Simulation summary

With DFT (PBE), we obtain for PdNi3GeSi in P21/m a lattice parameter a of 5.063 Å, a unit-cell edge length b of 3.749 Å, a c-axis lattice parameter of 7.847 Å, a density of 8.545 g/cm3, a mean distance to the closest neighbouring atom of 2.372 Å and a conventional unit-cell parameter β of 90.94 °. Calculations on Bi1 I6 Sb1 in R-3 with PBE+D3(BJ) yield a V/N of 41.3 A^3/atom. Calculations on Ge1 Mg1 O4 Zn1 in Imma with DFT (PBEsol) yield a V/N of 10.2 A^3/atom. Calculations on the Al4 In1 Sb5(11-20) surface in R3m (film thickness 6.6 Å) with DFT (PBEsol) yield a mean distance to the closest neighbouring atom of 2.682 Å, a film thickness t from the outermost nuclear positions of 5.236 Å and a minimum atomic pair distance r_min of 2.652 Å. Calculations on a neutral missing indium atom (V_In) (next to 3 As and 1 Sb) in Al2 As3 In3 Sb2 in Cm (30 atoms per supercell) with DFT (PBE) yield a mean outward relaxation of the nearest neighbours around the defect of -0.326 Å and a maximum atomic displacement in the host lattice of 0.515 Å. Calculations on a neutral missing silicon atom (V_Si) in C5 Si4 Sn1 in I-4 (30 atoms per supercell) with DFT-LDA yield a total spin magnetic moment of the cell of 1.999 μB and a largest local magnetic moment (spin contribution) of 0.263 μB. Calculations on Sr2Ba2IrRhO8 in Amm2 with DFT (PBEsol) yield a formation energy per atom of -2.03 eV per atom. Calculations on a neutral arsenic antisite on the phosphorus site (As_P) in Al1 As1 In1 P1 in Cc (32-atom simulation cell, with respect to the elemental phases) with DFT (PBEsol) yield an energy of formation of 0.19 eV. With SevenNet-l3i5 (machine-learned potential), we obtain for Cd5ZnSSe5 in Cm a formation energy per atom of -0.64 eV per atom. With DFT (PBEsol), we obtain for 2H-copper indium oxide a lattice parameter a of 3.310 Å, a c-axis lattice parameter of 11.54 Å, a density of 6.380 g/cm3, a mean distance to the closest neighbouring atom of 1.915 Å and a minimum atomic pair distance r_min of 1.824 Å. With DFT (PBEsol), we obtain for antimony at the tin position (Sb_Sn) (site 1 of 2) in Cd1 O6 Sn2 Zn1 in R3 (1/8 substitution) a lattice parameter a of 5.422 Å, a c-axis lattice parameter of 14.45 Å, a mean dopant-site bond length (CN = 6) of 2.039 Å and a relative change in volume per atom of 1.029 %. Calculations on KH in Fm-3m with B3LYP yield a computed energy band gap of 5.04 eV. With PBEsol+D3, we obtain for a nanosheet of Ga1 In3 Se4 in Cm (2 layers thick) (remark: doubtful) a valence band maximum below the vacuum level of 5.72 eV. Calculations on a sheet of KYF2I2 in R3m (2 layers) with r2SCAN meta-GGA (remark: doubtful) yield a work function φ of 6.70 eV. Calculations on AlIn2B3N6 in P31m with PET-MAD-S 1.6 (machine-learned potential) yield a V/N of 9.7 A^3/atom. Calculations on bismuth at the selenium position (Bi_Se) (site 1 of 4) in In2 S1 Se1 in P3m1 (8.33% Bi doping) with PBE+D3(BJ) (remark: doubtful: the moment doesn't fit the electron count, so bands are partly filled on this k-mesh) yield a total spin magnetic moment of the cell of 0.778 μB and a largest local magnetic moment (spin contribution) of 0.205 μB. Calculations on the (001) surface of WMo2 in Fmmm (20.0 Å film) with WC (remark: doubtful: it includes the strain energy of another functional's geometry) yield a specific surface energy of 3.10 J m⁻². Calculations on Ge3 Sn1 in R3m with DFT (PBE) yield a V/N of 27.0 A^3/atom. With r2SCAN+rVV10, we obtain for neutral interstitial lithium (Li_i) in B3 beryllium selenide (selenium-rich, 54 atoms/cell) (remark: doubtful: it includes the strain energy of another functional's geometry) an energy of formation of 1.55 eV. With r2SCAN meta-GGA, we obtain for zinc at the cobalt position (Zn_Co) in Al2 Co1 Rh1 in P4/mmm (25% Zn doping) a density of states within about 0.4 eV of the Fermi energy of 0.326 states/eV per atom, a spin polarization ratio near the Fermi energy of 16.21 %, a total spin magnetic moment of the cell of 2.399 μB and a largest local magnetic moment (spin contribution) of 0.974 μB. Calculations on the (100) surface of In2Ga3P5 in Imm2 (6.0 Å film) with WC yield a conduction band minimum below the vacuum level of 4.70 eV. With r2SCAN+rVV10, we obtain for a neutral missing molybdenum atom (V_Mo) (next to 1 S, 2 Se and 3 Te) in Mo4 S3 Se2 Te3 in Cm (24-atom simulation cell, with respect to the elemental phases) (remark: doubtful: it includes the strain energy of another functional's geometry) an energy of formation of 3.80 eV. Calculations on the niobium monoarsenide(110) surface in I41md (film thickness 6.1 Å) with DFT (PBEsol) yield a mean distance to the closest neighbouring atom of 2.546 Å, a film thickness t from the outermost nuclear positions of 5.008 Å and a minimum atomic pair distance r_min of 2.444 Å. In the lab, Lu2O3 (Ia-3) shows an electron affinity of 2 eV. With rSCAN, we obtain for the (0001) surface of A-type Lu2O3 in P-3m1 (5.7 Å film) a conduction band minimum below the vacuum level of 2.81 eV. Calculations on a (10-11) film of Mg3Cd (about 7 Å thick, with Au for the outermost Cd) with revPBE yield a work function φ of 3.23 eV. With HSE06 hybrid DFT, we obtain for Cl1 I2 K3 in P-3m1 a computed width of the largest electronic gap close to E_F of 4.884 eV and a computed electronic gap between occupied and empty levels of 4.884 eV. With revPBE, we obtain for vanadium at the germanium position in Ge1 O5 Sr1 Ti1 in P21/c (1/4 substitution) (remark: doubtful: it includes the strain energy of another functional's geometry) a substitutional energy of -2.51 eV. With DFT (PBE), we obtain for the zinc blende magnesium selenide(110) surface (film thickness 6.3 Å) a specific surface energy of 0.47 J m⁻². Calculations on Cd1 O4 Pb1 Zn1 in Pmma with MACE-MPA-0+D3(BJ) (machine-learned potential) yield a shear modulus (VRH average) of 37.58 GPa, a Young's modulus E in the Hill approximation of 102.2 GPa, a ν (Hill average) of 0.360, a polycrystalline longitudinal sound velocity of 4.720 km s⁻¹, a v_t (polycrystal) of 2.207 km s⁻¹ and a Debye temperature derived from elastic moduli of 308.4 K. Calculations on the (110) surface of HfNiSi in F-43m (4.0 Å film) with DFT (PBEsol) yield a computed energy band gap of 0.24 eV. With DFT (PBEsol), we obtain for silicon at the phosphorus position (Si_P) in As1 Nb1 P1 Ta1 in Imm2 (20% Si doping) a density of states within about 0.4 eV of the Fermi energy of 0.296 states/eV per atom. Calculations on a sheet of AlCl3 in C2/m (4 layers) with DFT-LDA yield a valence band maximum below the vacuum level of 7.59 eV.